tetragonal CClN (I4mm, #107); r²SCAN+D3(BJ); computed electronic band gap 5.97 eV
monoclinic C7H3F2P (P21/m, #11); rVV10; bulk modulus B 10 GPa
cesium sodium scandium chloride double perovskite, biaxially strained by +2% in the (001) plane; rSCAN (remark: doubtful); directionally averaged hole effective mass (harmonic mean) 1.809 m_e
TiReTe4 (Pmmn); DFT-HSE06; computed electronic band gap 0.00 eV